Simulation summary

Q: What does DFT (r2SCAN) give for ZnCu2GeTe4 in Ama2 ([010] axis strained by +1.5%, remaining dimensions unchanged)?
A: The mean nearest-neighbour (NN) spacing is 2.593 Å, the d_min(Zn–first shell) is 2.640 Å and the largest Zn–ligand distance in the first coordination shell is 2.669 Å.

Q: What does DFT (r2SCAN) give for Au6LaSi2 in P4/mmm (+1.6% biaxial strain in (001), no Poisson relaxation)?
A: The mean nearest-neighbour (NN) spacing is 2.691 Å, the d_min(La–first shell) is 3.279 Å and the largest La–ligand distance in the first coordination shell is 3.420 Å.

Q: What does DFT (r2SCAN) give for NbYSe4 in C2/c (+2.25% biaxial strain in (100), no Poisson relaxation)?
A: The mean nearest-neighbour (NN) spacing is 2.594 Å, the d_min(Se–first shell) is 2.454 Å and the largest Se–ligand distance in the first coordination shell is 3.042 Å.

Q: What does DFT (PBEsol) give for K2NiF4-type FeSr2O4 (90° spiral spin structure)?
A: The mean nearest-neighbour (NN) spacing is 2.071 Å.

Q: What does r2SCAN+rVV10 give for HfPt4Se7Te3 in P3m1 (on the lattice of HfSn4Se7Te3)?
A: The mean nearest-neighbour (NN) spacing is 2.612 Å and the ⟨d_NN⟩ (Pt site, 6-fold coordination) is 2.598 Å.

Task: estimate the HSE06+D3 result for InSe (indium monoselenide) in C2/m (-1.5% biaxial strain in (100), no Poisson relaxation).
Answer: mean nearest-neighbour (NN) spacing 2.650 Å, d_min(Se–first shell) 2.650 Å and largest Se–ligand distance in the first coordination shell 2.673 Å

Task: estimate the DFT (PBEsol) result for Ru3Ir3Co in Cm (spins 120° spiral).
Answer: mean nearest-neighbour (NN) spacing 2.619 Å

Task: estimate the rev-vdW-DF2 result for ordered GeS0.25Se0.5Te0.25 in Pm (under +4.5% shear between [010] and [100]).
Answer: mean nearest-neighbour (NN) spacing 2.552 Å, d_min(S–first shell) 2.422 Å and largest S–ligand distance in the first coordination shell 2.542 Å

Q: What does DFT (r2SCAN) give for Y3AsS in P21/m (keeping the Sc3AsS lattice)?
A: The mean nearest-neighbour (NN) spacing is 2.611 Å and the mean distance between the Y site and its first-shell neighbors is 2.686 Å.

Q: What does r2SCAN+D3(BJ) give for Ti3S4Te2 in P3m1 (on the lattice of Hf3S4Te2)?
A: The mean nearest-neighbour (NN) spacing is 2.543 Å and the mean distance between the Ti site and its first-shell neighbors is 2.467 Å.

Task: estimate the DFT (r2SCAN) result for SnLa4SbTe2 in P2/m (keeping the La4SnAsTe2 lattice).
Answer: mean nearest-neighbour (NN) spacing 3.205 Å and ⟨d_NN⟩ (Sb site, 6-fold coordination) 3.198 Å

Q: What does r2SCAN+D3(BJ) give for SnTi2Se6 in P-31m (under +1.2% shear between [11-20] and [1-100])?
A: The mean nearest-neighbour (NN) spacing is 2.581 Å, the d_min(Sn–first shell) is 2.683 Å and the largest Sn–ligand distance in the first coordination shell is 2.703 Å.